{"compound": "amorphous In54Sn31Zr15 oxide", "method": "r2SCAN", "remark": "a learned potential made the glass", "static dielectric constant": 17.1}
{"compound": "amorphous Si85O10N5 at 2.353 g/cm³", "method": "r2SCAN+rVV10", "remark": "a learned potential made the glass", "tensile modulus [GPa]": 117, "mean nearest-neighbour bond distance [Å]": 2.237, "E_form [eV atom⁻¹]": -0.258, "hydrostatic pressure P [GPa]": -0.57}
{"compound": "non-crystalline Ta2O5–TiO2–WO3 (29.9 mol% Ta2O5, 40.3 mol% TiO2, 29.9 mol% WO3)", "method": "r2SCAN+rVV10", "remark": "a learned potential made the glass", "volumetric mass density [g/cc]": 6.065, "tensile modulus [GPa]": 69.8, "mean number of nearest neighbours around a cation": 5.33, "mean nearest-neighbour bond distance [Å]": 1.915, "E_form [eV atom⁻¹]": -2.86}
{"compound": "non-crystalline As18Sb31Te10S41 (at.%)", "method": "r2SCAN+rVV10", "remark": "a learned potential made the glass", "volumetric mass density [g/cc]": 4.425, "tensile modulus [GPa]": 19.3, "average coordination number Z": 2.54, "mean nearest-neighbour bond distance [Å]": 2.542, "E_form [eV atom⁻¹]": -0.0918}
{"compound": "non-crystalline Hf0.5Y0.25Al0.17Si0.08O0.82N0.65", "method": "r2SCAN", "remark": "a learned potential made the glass", "static dielectric constant": 18.8}
{"compound": "amorphous Zn75Hf14Sn11 oxide", "method": "r2SCAN", "remark": "a learned potential made the glass", "static dielectric constant": 16.4}
{"compound": "non-crystalline Ca0.5Si0.5O0.64N0.57", "method": "r2SCAN", "remark": "a learned potential made the glass", "static dielectric constant": 10.6}
{"compound": "non-crystalline HfO2–ZrO2–Ta2O5 (42.5 mol% HfO2, 42.5 mol% ZrO2, 14.9 mol% Ta2O5)", "method": "r2SCAN+rVV10", "remark": "a learned potential made the glass", "volumetric mass density [g/cc]": 7.630, "tensile modulus [GPa]": 125, "mean number of nearest neighbours around a cation": 6.35, "mean nearest-neighbour bond distance [Å]": 2.091, "E_form [eV atom⁻¹]": -3.50}
{"compound": "non-crystalline Ag23As26Se51 (at.%)", "method": "r2SCAN+rVV10", "remark": "a learned potential made the glass", "volumetric mass density [g/cc]": 5.671, "tensile modulus [GPa]": 27.3, "average coordination number Z": 3.59, "mean nearest-neighbour bond distance [Å]": 2.601, "E_form [eV atom⁻¹]": -0.0464}
{"compound": "amorphous As24Ge5Se66S5", "method": "r2SCAN with HSE06's shift", "remark": "a learned potential made the glass", "n at 1550 nm": 2.682}
{"compound": "non-crystalline Al0.44Hf0.24Si0.21Y0.11O0.79N0.62", "method": "r2SCAN", "remark": "a learned potential made the glass", "static dielectric constant": 13.4}
{"compound": "non-crystalline SiO2–GeO2–Al2O3 (63.9 mol% SiO2, 33 mol% GeO2, 3.1 mol% Al2O3)", "method": "r2SCAN", "remark": "a learned potential made the glass", "static dielectric constant": 4.48}
{"compound": "amorphous Ge23In15Te62", "method": "r2SCAN", "remark": "a learned potential made the glass", "static dielectric constant": 25.9}
{"compound": "non-crystalline ZnO–In2O3–ZrO2–Ga2O3 (57.1 mol% ZnO, 16.1 mol% In2O3, 18.6 mol% ZrO2, 8.1 mol% Ga2O3)", "method": "r2SCAN+rVV10", "remark": "a learned potential made the glass", "volumetric mass density [g/cc]": 5.879, "tensile modulus [GPa]": 106, "mean number of nearest neighbours around a cation": 4.96, "mean nearest-neighbour bond distance [Å]": 2.053, "E_form [eV atom⁻¹]": -2.07}
{"compound": "amorphous Si58B35Al7 oxide", "method": "r2SCAN with HSE06's shift", "remark": "a learned potential made the glass", "calculated optical band gap E_g from the Tauc plot [eV]": 8.01, "n at 633 nm": 1.485}
{"compound": "a-Fe65Hf18Ni17 (at.%)", "method": "r2SCAN", "remark": "a learned potential made the glass", "volumetric mass density [g/cc]": 9.731, "average coordination number Z": 12.4, "mean nearest-neighbour bond distance [Å]": 2.664, "E_form [eV atom⁻¹]": -0.0156}
{"compound": "non-crystalline SiO2–La2O3–Al2O3 (82.4 mol% SiO2, 9.4 mol% La2O3, 8.2 mol% Al2O3)", "method": "r2SCAN", "remark": "a learned potential made the glass", "E_form [eV atom⁻¹]": -3.071}
{"compound": "non-crystalline HfO2–Al2O3–Ta2O5 (51.9 mol% HfO2, 25.2 mol% Al2O3, 23 mol% Ta2O5)", "method": "r2SCAN+rVV10", "remark": "a learned potential made the glass", "volumetric mass density [g/cc]": 7.293, "tensile modulus [GPa]": 138, "mean number of nearest neighbours around a cation": 5.65, "mean nearest-neighbour bond distance [Å]": 1.988, "E_form [eV atom⁻¹]": -3.32}
{"compound": "non-crystalline La2O3–HfO2–TiO2–Al2O3 (22.7 mol% La2O3, 41.3 mol% HfO2, 25.3 mol% TiO2, 10.7 mol% Al2O3)", "method": "r2SCAN with HSE06's shift", "remark": "a learned potential made the glass", "calculated optical band gap E_g from the Tauc plot [eV]": 4.57, "n at 633 nm": 2.048}
{"compound": "a-Co55Mo13B15P17 (at.%)", "method": "r2SCAN", "remark": "a learned potential made the glass", "volumetric mass density [g/cc]": 8.032, "average coordination number Z": 11.4, "mean nearest-neighbour bond distance [Å]": 2.446, "E_form [eV atom⁻¹]": -0.106}
{"compound": "non-crystalline Nb2O5–SiO2 (62.6 mol% Nb2O5, 37.4 mol% SiO2)", "method": "r2SCAN+rVV10", "remark": "a learned potential made the glass", "volumetric mass density [g/cc]": 3.746, "tensile modulus [GPa]": 67.7, "mean number of nearest neighbours around a cation": 5.15, "mean nearest-neighbour bond distance [Å]": 1.888, "E_form [eV atom⁻¹]": -2.86}
{"compound": "non-crystalline Ge26Te18Se56 (at.%)", "method": "r2SCAN with HSE06's shift", "remark": "a learned potential made the glass", "n at 1550 nm": 2.768}
{"compound": "non-crystalline Ge37As29Se34 (at.%)", "method": "r2SCAN+rVV10", "remark": "a learned potential made the glass", "volumetric mass density [g/cc]": 4.748, "tensile modulus [GPa]": 31.4, "average coordination number Z": 3.02, "mean nearest-neighbour bond distance [Å]": 2.455, "E_form [eV atom⁻¹]": -0.0428}
{"compound": "non-crystalline HfO2–ZrO2–Al2O3 (86.2 mol% HfO2, 11.3 mol% ZrO2, 2.6 mol% Al2O3)", "method": "r2SCAN", "remark": "a learned potential made the glass", "static dielectric constant": 20.7}
{"compound": "amorphous Sn80In15Ga5 oxide", "method": "r2SCAN", "remark": "a learned potential made the glass", "static dielectric constant": 15.4}
{"compound": "amorphous Sr51Si49 oxynitride with 40% N", "method": "HSE06", "remark": "a learned potential made the glass", "calculated bandgap with tail states [eV]": 3.51}
{"compound": "amorphous La60Si40 oxide", "method": "r2SCAN+rVV10", "remark": "a learned potential made the glass", "volumetric mass density [g/cc]": 5.076, "tensile modulus [GPa]": 71.8, "mean number of nearest neighbours around a cation": 5.96, "mean nearest-neighbour bond distance [Å]": 2.279, "E_form [eV atom⁻¹]": -3.50}
{"compound": "non-crystalline Ga12Sb10Te45Se33 (at.%)", "method": "r2SCAN+rVV10", "remark": "a learned potential made the glass", "volumetric mass density [g/cc]": 5.321, "tensile modulus [GPa]": 21.0, "average coordination number Z": 2.58, "mean nearest-neighbour bond distance [Å]": 2.641, "E_form [eV atom⁻¹]": -0.141}
{"compound": "amorphous Sb13Ga8Te79", "method": "r2SCAN+D3", "remark": "a learned potential made the glass", "calculated bandgap energy with band tails omitted [eV]": 0.85}
{"compound": "amorphous Si51B34La15 oxide", "method": "r2SCAN", "remark": "a learned potential made the glass", "static dielectric constant": 6.31}
{"compound": "non-crystalline In2O3-SnO2-Ga2O3 (molar ratio 55:33.3:11.7)", "method": "r2SCAN with HSE06's shift", "remark": "a learned potential made the glass", "n at 633 nm": 2.100}
{"compound": "non-crystalline SiO2–B2O3 (96.9 mol% SiO2, 3.1 mol% B2O3)", "method": "r2SCAN", "remark": "a learned potential made the glass", "static dielectric constant": 3.73}